Computed values

Zr3HfB4 (Cm) / r2SCAN+SOC (remark: doubtful: it includes the strain energy of another functional's geometry) / mixing enthalpy with respect to Cmcm HfB and Cmcm ZrB: 3.084 meV/atom